Ba3Sn2S7 in P21/c; r²SCAN+rVV10; bulk modulus: 34 GPa
Zn₄Mg₈Ba in I4/mmm; r²SCAN; bulk modulus: 44 GPa
MgCdSe2 in Pmn21; r²SCAN+rVV10; bulk modulus: 52 GPa
CaPd3Au2 in P6/mmm; r²SCAN; bulk modulus: 121 GPa
Os₅TaHf₄ in P4/mmm; r²SCAN; bulk modulus: 248 GPa
AlFeNb in Cmcm; r²SCAN; bulk modulus: 157 GPa
MgLa₆Si₂ in P6̄2m; r²SCAN; bulk modulus: 44 GPa
CdSHBr in Pmn2₁; r²SCAN+rVV10; bulk modulus: 42 GPa
AlCdSbS in Cc; r²SCAN+rVV10; bulk modulus: 57 GPa
BeZn₃Se₄ in P4̄3m; r²SCAN; bulk modulus: 69 GPa
AgBiTe₂ (silver bismuth ditelluride) in R3̄m; r²SCAN; bulk modulus: 51 GPa
orthorhombic Mn2B in Fddd; r²SCAN; bulk modulus: 221 GPa
TiPb₃O₅ in P2₁/m; r²SCAN; bulk modulus: 47 GPa
Nb2MoO6 in P-31m; r²SCAN+rVV10; bulk modulus: 196 GPa
FeNi₄S₄ in P4mm; r²SCAN; bulk modulus: 70 GPa
double perovskite TiNiLa₂O₆; r²SCAN+U+rVV10; bulk modulus: 174 GPa
half-Heusler SnAuMn; r²SCAN; bulk modulus: 91 GPa
Ag₂Sr₉Na₃ in P3̄m1; r²SCAN; bulk modulus: 13 GPa
NiSi₃P₄ in I4̄2m; r²SCAN; bulk modulus: 116 GPa
Ga₈O₁₈B₄ in Cm; r²SCAN; bulk modulus: 145 GPa
Rb₃OCl in Pnma; r²SCAN+rVV10; bulk modulus: 19 GPa
Li3Cd3Sn in R-3m; r²SCAN; bulk modulus: 44 GPa
NbHf₂Te₂ in I4/mmm; r²SCAN+rVV10; bulk modulus: 59 GPa
Ga₃RuHo in Pm3̄m; r²SCAN+rVV10; bulk modulus: 128 GPa